Calculated properties

Within r²SCAN+D3(BJ)-ATM, NbO (Pm-3m) is found to have a density of electronic states g(E) within roughly 0.4 eV on either side of the Fermi level of 0.368 states/eV per atom.

Within HSE06, vacancy-ordered double perovskite K2TiCl6 (Fm-3m) is found to have a calculated maximum gap around the Fermi energy of 3.453 eV and a calculated energy separation between the highest filled and lowest empty states of 3.453 eV.

A tellurium substitutional on sulfur (next to 3 Sn) in a sheet of TaSn₂S₄Se₂ (1 out of 12) was studied in HSE06 (remark: doubtful: it includes the strain energy of another functional's geometry), where its substitution energy equals 0.57 eV.

Within LAK, a neutral platinum antisite on the aluminum site (site 4 of 4) in intermetallic TiWPt₂Al₄ (Pmm2) (periodic cell with 32 atoms) is found to have a density of electronic states g(E) within roughly 0.4 eV on either side of the Fermi level of 0.550 states/eV per atom.

Within HSE06, Cl substituting for Ag in AgBC4N4 (P-43m) (1 in 4) (remark: doubtful: it includes the strain energy of another functional's geometry) is found to have a substitution energy of 2.38 eV.

LiAgSO₄ (I-4) was studied in r2SCAN, where its E_f equals -1.54 eV atom⁻¹.

Within HSE06, YTa3N6 (P21/m) is found to have a calculated maximum gap around the Fermi energy of 1.340 eV and a calculated energy separation between the highest filled and lowest empty states of 1.340 eV.

Within PET-MAD-S 1.6 (machine-learned potential), a neutral Rh vacancy (next to 8 Rh and 4 Sn) in WRh6Sn (P4/mmm) (32-atom cell, from the pure elements) is found to have a formation enthalpy of 1.61 eV.